Compound; Symmetry; Case; Theory; Remark; Result
strontium gallium nitride (SrGaN); P4/nmm, No. 129; (100)-oriented surface, slab thickness = 5.7 Å; WC; -; CBM depth below vacuum 3.32 eV
Cd4STe3; Cm; -; Stillinger-Weber (force field); -; mean atomic volume 31.5 Å^3/atom
Co2Zn2Ga; P4/mbm; (100) surface, 11.8 Å film; AM05; doubtful: it includes the strain energy of another functional's geometry; surface energy 2.28 J/m²
rubidium lithium titanium chloride (Rb2LiTiCl6); P-3m1, No. 164; neutral vacant rubidium site, 30-atom cell, μi = μi(pure element); PBEsol; -; formation energy 2.54 eV